Calculations on the (10-11) surface of Ba2SrTeO6 (space group R-3) with r2SCAN meta-GGA (remark: perhaps lowered by a distortion) yield a surface energy γ of 1.1 J m⁻².
With r2SCAN meta-GGA, we obtain for the (310) surface of C3TaV5 (space group C2/m, No. 12) a surface energy γ of 2.8 J m⁻².
Calculations on the (211) surface of NPa (space group Fm-3m, No. 225) with DFT (PBEsol) yield a surface energy γ of 2.4 J m⁻².
With r2SCAN meta-GGA, we obtain for the (101) surface of LiCu2P2 (space group I4/mmm) a surface energy γ of 0.7 J m⁻².
Calculations on the (100) surface of Tl4SI2 (space group Pbam) with r2SCAN+rVV10 yield a surface energy γ of 0.2 J m⁻².
Calculations on the (031) surface of CuNaS2 (space group Pnnm, No. 58) with r2SCAN meta-GGA yield a surface energy γ of 0.3 J m⁻².
Calculations on the (210) surface of FeSi-type RuSi with r2SCAN meta-GGA yield a surface energy γ of 2.5 J m⁻².
Calculations on the (131) surface of Ga7Ni2Y3 (space group Cmmm, No. 65) (spin-unpolarized) with r2SCAN meta-GGA yield a surface energy γ of 1.3 J m⁻².
Calculations on the (111) surface of AgBi5Nb4O18 (space group Cm) with r2SCAN+rVV10 yield a surface energy γ of 1.0 J m⁻².
With r2SCAN meta-GGA, we obtain for the (321) surface of Al6Ca4O12S (space group I-43m, No. 217) (remark: may be polar) a surface energy γ of 1.4 J m⁻².
With r2SCAN meta-GGA, we obtain for the (110) surface of ZnZr2 (space group I4/mmm, No. 139) a surface energy γ of 1.7 J m⁻².
With DFT (PBEsol), we obtain for the (310) surface of NTi3Zn2 (space group P4132, No. 213) a surface energy γ of 2.3 J m⁻².
Calculations on the (111) surface of TaVNi (space group Amm2) (no spin) with r2SCAN meta-GGA yield a surface energy γ of 3.0 J m⁻².
With r2SCAN meta-GGA, we obtain for the (10-14) surface of rhombohedral AlF3 a surface energy γ of 1.2 J m⁻².
With r2SCAN+rVV10, we obtain for the (301) surface of skutterudite As3Co (spin-unpolarized) (remark: may be polar) a surface energy γ of 1.6 J m⁻².
With r2SCAN meta-GGA, we obtain for the (311) surface of MoRu2 (space group Cmcm, No. 63) a surface energy γ of 2.8 J m⁻².